DFT results

Within r2SCAN, EuTa₂WS₆ [Amm2] is found to have a formation energy from the elements of -1.42 eV atom⁻¹. MgAl₃ [P3m1] was studied in r2SCAN, where its formation energy from the elements equals 0.04 eV atom⁻¹. Within r2SCAN, YTc2 [Pnma] is found to have a formation energy from the elements of -0.14 eV atom⁻¹. Within HSE06, Cu₂CdGeO₄ [Pmn2₁] is found to have a formation energy from the elements of -1.01 eV atom⁻¹. Within r2SCAN+rVV10, CsErO₂ [Pbca] is found to have a formation energy from the elements of -2.93 eV atom⁻¹. Within r2SCAN+rVV10, GaSe2 [P21/c] is found to have a formation energy from the elements of -0.50 eV atom⁻¹. Within r2SCAN, NiSiTe [Pbca] is found to have a formation energy from the elements of -0.18 eV atom⁻¹. Cu₃VO₄ [I4̄2m] was studied in r2SCAN+U, where its formation energy from the elements equals -1.28 eV atom⁻¹. Within r2SCAN, CaSnO₃ [R3̄] is found to have a formation energy from the elements of -2.49 eV atom⁻¹. orthorhombic HgO was studied in r2SCAN+U, where its formation energy from the elements equals -0.48 eV atom⁻¹. In the lab, it shows a formation enthalpy of -90.79 kJ/mol (red, single crystal, 298.15 K). Within r2SCAN+rVV10, Ag2Nb3S5F [P63cm] is found to have a formation energy from the elements of -1.20 eV atom⁻¹. Within r2SCAN, Zn₂AlPN₄ [I4̄] is found to have a formation energy from the elements of -0.85 eV atom⁻¹.